compound	space group	system	functional	remark	density of states N(E) averaged over approximately E_F ± 0.2 eV [states/eV per atom]
(001)-oriented Ag2Zn8Ga surface	C2/m	6.3 Å thin film	HISS	doubtful	0.199
ScZrGe	P4/nmm	-	DFT-PBEsol	-	0.783
Ta3Mo	Pmma	-	r2SCAN+SOC	-	0.883
LaRuGe3	I4mm	-	SG4	-	0.393